Calculated properties

Calculations on tetragonal HfRu₂Si in P4/mmm, #123 with r2SCAN (remark: doubtful: the cell and its end members may not have kept one structure) yield an energy of mixing from RuSi and RuHf in the Pm-3m structure of -29.02 meV/atom.